LaNiMnGe₂ in F222
functional: MACE-MPA-0 (machine-learned potential)
atomic volume: 18.5 Å^3/atom